r2SCAN+rVV10 gives the etch step (*O)SiF3 + HF(g) → *OH + SiF4(g) (HF breaking the last Si-O back bond, with a neighbouring group of the surface as the proton's relay; once the site has reacted with 2 HF) on a-SiO<sub>2</sub> with a free-OH surface coverage of 1.4 groups/nm² (Si site with initial Si-F bond lengths of 1.56, 1.57 and 1.58 Å and Si-O of 1.59 Å, cleavage of the 1.59 Å bond, 1.45 nm² surface cell) (remark: this method missed its lab check on barriers; a higher saddle may lie on the way; one patch of a glass that a learned potential made; one site of one small amorphous model; the saddle covers only a later part of the step; the surface is metastable, as it has a lower form) an activation barrier (from the adsorbed state) of 1.76 eV and a transition-state energy (relative to the separated reactants) of 1.28 eV.

r2SCAN on HSE06 geometries predicts that a magnesium dopant on a silicon site complexed with a magnesium dopant on a silicon site (Mg<sub>Si</sub>–Mg<sub>Si</sub>) in 4H-silicon carbide in P6<sub>3</sub>mc (4H polytype, charge +1, spin 5/2, on the hexagonal site of Si and the quasi-cubic site of Si, about Cs symmetry, nucleus: C with 3 Si at 1.85 Å and 1 Mg at 2.11 Å, 3.24 Å from the atom with the most spin) (remark: in a test radical the isotropic part was over 25% off the all-electron value) has an isotropic ¹³C hyperfine coupling a of 11.6 MHz and an axial ¹³C hyperfine coupling b (A∥ = a + 2b) of 6.87 MHz.

ωB97X-D3(BJ) gives the post-reaction complex for the gas-phase ligand metathesis SiH(OCH<sub>3</sub>)<sub>3</sub> + AlH<sub>3</sub> → SiH<sub>2</sub>(OCH<sub>3</sub>)<sub>2</sub> + AlH<sub>2</sub>(CH<sub>3</sub>O) (singlet spin state) a Si-O distance (bond that the reaction breaks) of 1.96 Å, a Si-O Mayer bond order (bond that the reaction breaks) of 0.50, a Al-H distance (bond that the reaction breaks) of 3.52 Å, a Al-H Mayer bond order (bond that the reaction breaks) of 0.00, a Si-H distance (bond that the reaction forms) of 1.49 Å and a Si-H Mayer bond order (bond that the reaction forms) of 0.97.

rev-vdW-DF2 predicts that an ordered monolayer of the alcohol C10H5F17O (R-OH → RO* + H*, R = 1H,1H,2H,2H-perfluorodecyl, H* on a surface anion) on clean rutile TiO<sub>2</sub>(110) slab (grafting density 2.09 molecules/nm², 2 per simulation cell) (remark: this kind of calculation missed its lab check; sensitive to the slab's thickness; such tilts were far too large) has a mean tilt of the tails from the surface normal of 60 degrees.

HSE06 gives an indium antisite on the phosphorus site (In<sub>P</sub>) in cubic indium phosphide in F-43m (μ<sub>tot</sub>(q = +1) = 3 μB, μ<sub>tot</sub>(q = 0) = 2 μB) (remark: such values missed their lab check) an emission width at 0 K (electron capture at charge +1) of 0.16 eV and an emission width at 0 K (hole capture at charge 0) of 0.15 eV.

r2SCAN+rVV10 gives the reaction In* + 3 F* + 3 Htfac(g) → In vacancy + In(tfac)3(g) + 3 HF(g) (tfac = trifluoroacetylacetonate) at a top In atom (originally bonded to 3 O and 3 F) on fluorinated In<sub>2</sub>O<sub>3</sub>(111) surface of the bixbyite phase at a F coverage of 3.4 nm⁻² (periodic surface cell, 1.78 nm² in area) (remark: this method missed its lab check on which materials etch) an overall reaction energy per atom removed of 4.81 eV.

rev-vdW-DF2 predicts that an ordered monolayer of the carboxylic acid C3H6O2 (R-COOH → RCOO* + ½ H2, R = ethyl) on clean Ni(111) single-crystal surface (grafting density 3.85 molecules/nm², 1 per simulation cell) (remark: this kind of calculation missed its lab check; such changes were mostly too negative) has a change in work function on coating of -1.40 eV.

r²SCAN gives pentatitanium trisilicide in P6<sub>3</sub>/mcm (Mn<sub>5</sub>Si<sub>3</sub> structure, under uniaxial tensile stress along [2-1-10]) (remark: run without spin, though a magnetic state lies lower at the highest stress) a true tensile stress (at 15% tensile strain) of 26.0 GPa, a true tensile stress (at 17.5% tensile strain) of 27.9 GPa, a true tensile stress (at 20% tensile strain) of 28.9 GPa and a true tensile stress (at 22.5% tensile strain) of 28.2 GPa.

r2SCAN on HSE06 geometries predicts that a nitrogen dopant on an oxygen site complexed with a lanthanum dopant on a zirconium site (N<sub>O</sub>–La<sub>Zr</sub>) in zirconium silicate in I4<sub>1</sub>/amd (charge +1, spin 1/2, about C1 symmetry, nucleus: N with 1 O at 1.37 Å, 1 Si at 1.81 Å, 1 Zr at 2.26 Å and 1 La at 2.64 Å, part of the defect and with the most spin) (remark: a lower, rearranged state exists) has a quadrupole coupling eQVzz/h of ¹⁴N of -6.58 MHz and a net spin on the atom (in its Voronoi cell) of 0.645 electrons.

PBE0-D3(BJ) on r2SCAN+rVV10 geometries predicts that the reaction Ge-O + HCl → Ge-Cl + H-O of one molecule with one Ge-O bond in GeO<sub>2</sub> glass (single 1.75 Å bond picked for low TS energy, attacked Ge 4-fold coordinated by O, leaving O 2-fold coordinated by Ge, bond angle at that O 119°) (remark: barely checked against measurements; a learned potential made the glass; other bonds change too; probably about 0.2 eV too low, to judge by coupled cluster on molecules; the highest of 3 saddles; a higher saddle may lie on the way) has a transition-state energy (relative to the free gas and the empty glass) of 0.12 eV and an activation barrier (from the molecule's lowest state beside the bond) of 0.56 eV.

PBEsol on r2SCAN+rVV10 geometries gives Er-doped rutile TiO<sub>2</sub> with 1 Er replacing Ti and 1 interstitial H per 16 formula units (stress-free P1 cell, most stable atomic arrangement found, axes from the ideal rutile unit cell (a ≤ b)) (remark: not checked against measurements; the rutile cell can't hold a distortion that may lower it) a mean Born effective charge of O along a of -2.96 e, a mean Born effective charge of O along b of -2.99 e, a mean Born effective charge of O along c of -3.59 e, a mean Born effective charge of H along a of 0.77 e, a mean Born effective charge of H along b of 0.55 e and a mean Born effective charge of H along c of 0.44 e.

LAK on r2SCAN geometries predicts that an O atom (bonded to 3 Ga; 3.84 Å from the defect) at interstitial H (charge -1; as H on metal; nearest metals Ga at 1.5 Å, Ga at 2.6 Å, Ga at 2.6 Å, Ga at 2.7 Å and Ga at 3.4 Å) in Ga<sub>2</sub>O<sub>3</sub> in the amorphous phase (remark: such values missed their lab check; a learned potential made the glass; usually not the lowest form at this charge) has a quadrupole coupling C_Q of ¹⁷O of 5.49 MHz.

r2SCAN on HSE06 geometries predicts that an oxygen vacancy complexed with an yttrium dopant on an aluminum site (V<sub>O</sub>–Y<sub>Al</sub>) in corundum (alumina) (charge +1, spin 1/2, about C1 symmetry, nucleus: O with 4 Al at 1.87 to 1.96 Å, 3.29 Å from the atom with the most spin) has a quadrupole coupling eQVzz/h of ¹⁷O of 2.14 MHz and a net spin on the atom (in its Voronoi cell) of 0.052 electrons.

DD-r2SCAN predicts that a hafnium vacancy complexed with a tungsten dopant on a hafnium site (V<sub>Hf</sub>–W<sub>Hf</sub>) in m-hafnium oxide (μ<sub>tot</sub>(q = +2) = 2 μB, μ<sub>tot</sub>(q = +1) = 1 μB) (remark: the same atoms are lower as another defect; the pair isn't bound at some charges; the host also self-traps holes; such barriers missed their lab check, and real ones can be far lower) has a classical capture barrier from the configuration-coordinate curves (hole capture at charge +1) of 0.00 eV and a Marcus capture barrier (hole capture at charge +1) of 0.00 eV.

r²SCAN predicts that Si-doped BP (F-43m, 6.7×10²⁰ cm⁻³, 1.56% of B sites substituted) (periodically doped with neutral impurities, r2SCAN cell parameters from before doping, excluding SOC) (remark: not checked against measurements) has a number of free electrons per dopant of 1.

ωB97X-D3(BJ) predicts that the product complex of the gas-phase protolysis Hf(N(CH3)2)4 + (CH3)2NNH2 → Hf(CH3N(CH3)NH)(N(CH3)2)3 + HN(CH3)2 (singlet spin state) has an entropy at 298 K and 1 bar relative to the separated reactants of -216.9 J/(mol K) and a total Hirshfeld charge on the first reactant's atoms of 0.00 e.

LAK on r2SCAN geometries predicts that a Zn atom (bonded to 4 O; 3.70 Å from the defect) at an O vacancy (charge 0; the missing O was bonded to 2 In and 2 Zn; nearest metals In at 1.3 Å, Zn at 2.1 Å, In at 2.4 Å, Zn at 3.1 Å and Zn at 3.1 Å) in amorphous In-Ga-Zn-O (In:Ga:Zn = 2:1:3) (remark: such values missed their lab check; a learned potential made the glass) has a quadrupole coupling C_Q of ⁶⁷Zn of 30.4 MHz.

r²SCAN gives an In atom (neighbours O at 2.16, 2.22, 2.27, 2.32 and 2.49 Å; H at 1.78 Å; nearest metal Zn at 3.15 Å; 1.78 Å from the defect) at two interstitial H from a split H2 (charge 0; as one H on metal and a hydroxyl; the metals nearest to either H are In at 1.8 Å, In at 2.6 Å, In at 2.6 Å, In at 2.6 Å and In at 2.7 Å) in amorphous In-Ga-Zn-O (In:Ga:Zn = 4:1:1) (remark: not checked against measurements; a learned potential made the glass; with the core hole its sign may differ) an initial-state In 1s binding-energy shift (relative to its element's mean in the defect-free film) of 0.29 eV and an initial-state In 1s binding-energy shift (relative to the same atom without the defect) of -0.32 eV.

r2SCAN+rVV10//rev-vdW-DF2 gives CH<sub>3</sub>(ads) on Ir(111) with an initial acetylacetonate coverage of 1.9 per nm² (1.61 nm² cell, acac: acetylacetonate) (remark: the same calculation in rev-vdW-DF2 missed its lab check on clean surfaces; the clean surface's cell may differ in width) a change in adsorption energy from the clean surface (positive if weaker) of 0.02 eV.

HSE06 + one-dimensional multiphonon theory predicts that an arsenic antisite on the boron site (As<sub>B</sub>) in cubic boron arsenide in F-43m (μ<sub>tot</sub>(q = +1) = 1 μB, μ<sub>tot</sub>(q = 0) = 0 μB) (remark: from an extrapolated curve; other routes probably dominate; such values missed their lab check badly, and real capture can be far faster) has a direct multiphonon capture cross-section at 300 K (electron capture at charge +1) of 2.2e-22 cm², a direct multiphonon capture cross-section at 150 K (electron capture at charge +1) of 2.4e-23 cm², a direct multiphonon capture cross-section at 450 K (electron capture at charge +1) of 1.7e-21 cm², a direct multiphonon capture coefficient at 300 K (electron capture at charge +1) of 4.3e-15 cm³/s and an activation energy of the capture cross-section near 300 K (electron capture at charge +1) of 0.12 eV.

HISS predicts that a cadmium dopant on a zirconium site (Cd<sub>Zr</sub>) in monoclinic zirconia in P2<sub>1</sub>/c (μ<sub>tot</sub>(q = +2) = 2 μB, μ<sub>tot</sub>(q = +1) = 1 μB) (remark: the same atoms are lower as another defect; such values missed their lab check) has a vertical emission energy if radiative (electron capture at charge +2) of 3.79 eV.

optB88-vdW//rev-vdW-DF2 gives Mo(N(CH3)2)4 adsorbed on Mo(321) precovered with 3.0 N(CH3)2 per nm² (1.67 nm² cell) (remark: the same calculation in rev-vdW-DF2 missed its lab check on clean surfaces; an adsorbed state may be short-lived) a change in adsorption energy from the clean surface (positive if weaker) of 2.18 eV.

optB88-vdW//rev-vdW-DF2 predicts that the reaction CH3C(CH2)(CH3)NH2* → CH3C(CH2)2NH2* + H* on Pt(111) (remark: not checked against measurements) has a reaction energy (each species adsorbed separately) of -0.19 eV.

HSE06 ΔSCF on r2SCAN+rVV10 geometries predicts that an Al atom (in CH3Al; bonded to C, and to 3 O of the surface) of the adsorbed product of the step AlMe2* → AlMe* + Me* (earlier: AlMe3 monomer dissociates at its bond to Me) on bare wurtzite ZnO(10-10) (coverage 0.75 per nm²) (remark: its lab check passed, but had no case like this; its calibration, in a metal, may not carry over; the product may have lower forms) has a core-level Al 2p3/2 binding energy (from the vacuum level of the adsorbate-free surface, calibrated to one measured line) of 78.30 eV.